Calculated properties

formula; symmetry; case; functional; S-wave velocity of the polycrystalline material [km/s]; θ_D from the mean sound velocity [K]
cubic ordered NaI0.25Cl0.75; Pm-3m, #221; -; PET-OMAD-S (machine-learned potential); 2.177; 245.3
rhombohedral ordered ZnS0.5Te0.5; R3m, #160; ε_[0001] = -0.5%, uniaxial; DFT-PBEsol; 2.306; 268.4
monoclinic ordered Mg3Sb1.5As0.5; Cm, #8; -; DFT-PBEsol; 1.917; 220.7
cubic ordered YSe0.75S0.25; Pm-3m, #221; -; PET-OMAD-S (machine-learned potential); 2.277; 270.5
CdHg3Se4; P-43m; -; DFT-PBEsol; 1.386; 151.9
monoclinic Cu3Sc2GaO6; C2/m, #12; -; DFT-PBEsol; 3.062; 447.3
Y3Ag2Ir; P-3m1; -; PET-OMAD-S (machine-learned potential); 2.001; 240.5
trigonal ordered ZnS0.5Se0.5; P3m1, #156; (0001) in-plane biaxial strain of -1%; DFT-PBEsol; 2.500; 305.0
B2PSb; R3m; +3% biaxial strain in the (0001) plane; DFT-PBEsol; 4.612; 605.4
tetragonal Ga2PN; P-4m2, #115; -; DFT-PBEsol; 3.655; 486.7
BaAlGeH; P3m1; +0.8% uniaxial strain along [0001]; DFT-PBEsol; 2.880; 343.7
Cu3Al2InO6; C2/m; -; PET-OMAD-S (machine-learned potential); 3.313; 496.4
cubic CaLa3; Pm-3m, #221; -; PET-OMAD-S (machine-learned potential); 1.242; 126.0
Sr3CaO4; Pm-3m; -; PET-OMAD-S (machine-learned potential); 3.595; 469.9
KLi3I4; Pm-3m; -; DFT-PBEsol; 1.645; 172.8
tetragonal AgPt; P4/mmm, #123; -; DFT-PBEsol; 1.768; 237.3
B19 MoIr; Pmma; -; DFT-PBEsol; 3.433; 465.6
rhombohedral AlBAs2; R3m, #160; -; DFT-PBEsol; 3.724; 467.1
monoclinic ordered CdSe0.5S0.5; Cm, #8; -; DFT-PBEsol; 1.733; 195.2
cubic Zr3TiNi4Sn4; P-43m, #215; -; PET-OMAD-S (machine-learned potential); 2.981; 375.1
NaLiNb2O6; R3; -; PET-OMAD-S (machine-learned potential); 2.940; 427.6
rhombohedral ZnSiN2; R3m, #160; (0001) in-plane biaxial strain of -3%; DFT-PBEsol; 4.381; 677.5
cubic ordered Hf0.25Zr0.75N; Pm-3m, #221; -; PET-OMAD-S (machine-learned potential); 3.953; 576.8
rhombohedral RbYS2; R-3m, #166; (0001) in-plane biaxial strain of -0.8%; DFT-PBEsol; 2.784; 310.0